Simulation summary

Al2TiLaO6 in Imm2
functional: DFT-r2SCAN
net magnetic moment: 0.1 μB per atom